DFT results

MoTi$_{7}$ in P4/mmm by PBEsol (remark: without LO-TO splitting) -> maximum zone-center phonon frequency (no LO-TO splitting) 249 cm-1
Al5N2As3 in R3m, at 3 GPa by PET-OMat-S (machine-learned potential) (remark: without LO-TO splitting) -> maximum zone-center phonon frequency (no LO-TO splitting) 696 cm-1